DFT results

Q: What does r²SCAN give for BeHfF<sub>6</sub> (space group C2/c)?
A: The high-frequency dielectric constant ε<sub>∞</sub> is 2.08, the frequency of the softest optical mode at the Brillouin-zone center is 32 1/cm and the maximum zone-center phonon frequency with LO-TO splitting is 939 1/cm.